Simulation summary

Compound  Symmetry  Method  Result
RbRh<sub>5</sub>S<sub>8</sub> (rubidium rhodium sulfide)  C2/m  DFT-r2SCAN  mean Bader charge (Rb) 0.84 e; mean Bader charge (Rh) 0.61 e; mean Bader charge (S) -0.49 e
NiSbAs  Pmn2<sub>1</sub>  DFT-r2SCAN  mean Bader charge (Ni) -0.10 e; mean Bader charge (Sb) 0.31 e; mean Bader charge (As) -0.21 e
C16H28N2O5S  P1  r2SCAN+rVV10  mean Bader charge (C) 0.33 e; mean Bader charge (H) 0.05 e; mean Bader charge (O) -1.16 e; mean Bader charge (N) -1.37 e; mean Bader charge (S) 1.75 e
URe2  Cmcm  DFT-r2SCAN  mean Bader charge (U) 1.19 e; mean Bader charge (Re) -0.59 e
Pt14AgSb  Cmmm  DFT-r2SCAN  mean Bader charge (Pt) -0.09 e; mean Bader charge (Ag) 0.26 e; mean Bader charge (Sb) 0.99 e
Ca<sub>3</sub>Ir<sub>2</sub>Si<sub>3</sub> (calcium iridium silicide)  Cmcm  DFT-r2SCAN  mean Bader charge (Ca) 1.38 e; mean Bader charge (Ir) -2.22 e; mean Bader charge (Si) 0.10 e
Sc<sub>2</sub>GeN  R-3m  DFT-r2SCAN  mean Bader charge (Sc) 1.64 e; mean Bader charge (Ge) -1.28 e; mean Bader charge (N) -1.99 e
B2 LiAg  -  DFT-r2SCAN  mean Bader charge (Li) 0.85 e; mean Bader charge (Ag) -0.85 e
Ca<sub>2</sub>Pt<sub>5</sub>Ge<sub>3</sub> (calcium platinum germanide)  Ibam  DFT-r2SCAN  mean Bader charge (Ca) 1.47 e; mean Bader charge (Pt) -0.85 e; mean Bader charge (Ge) 0.44 e
Ca<sub>4</sub>AsP<sub>2</sub>  I-42d  DFT-r2SCAN  mean Bader charge (Ca) 1.40 e; mean Bader charge (As) -1.82 e; mean Bader charge (P) -1.90 e
intermetallic SrIr<sub>2</sub>CuGa<sub>4</sub>  R-3m  DFT-r2SCAN  mean Bader charge (Sr) 1.37 e; mean Bader charge (Ir) -1.37 e; mean Bader charge (Cu) 0.14 e; mean Bader charge (Ga) 0.30 e
Rb<sub>2</sub>NaBAs<sub>2</sub>  C2/m  r2SCAN+rVV10  mean Bader charge (Rb) 0.77 e; mean Bader charge (Na) 0.81 e; mean Bader charge (B) -0.23 e; mean Bader charge (As) -1.06 e